{"formula": "amorphous HfO2 on amorphous Al2O3", "case": "Hf atom (bonded to 5 O at 2.03 to 2.76 Å; 1.8 Å from the defect's centre; 0.5 Å into the amorphous HfO2 from the interface) at an O vacancy (charge -2; 0.5 Å into the amorphous HfO2 from the interface) in a stack", "xc": "PBEsol ΔSCF on HSE06 geometries", "remark": "atoms' shifts narrowly missed their lab check; one small model of the interface; includes a wider rearrangement of the stack; the frozen core made Hf's shifts 21% too large in test molecules", "ΔEB(Hf 4f) relative to the same atom in the defect-free system [eV]": -1.39, "initial-state part of the defect-induced Hf 4f BE shift (same atom, with vs. without the defect) [eV]": -0.76, "Hf 4f chemical shift due to final-state effects, relative to the same atom in the defect-free system [eV]": -0.63}